Calculated properties

With RPBE, we obtain for a single Co adatom at a B step (with a triangular microfacet) of Cu(111) (remark: the same calculation in r2SCAN+rVV10 missed its lab check on metal adatoms) a step-foot adsorption energy, E$_{ads}$ = E(slab+atom) − E(slab) − E(atom) of -3.022 eV.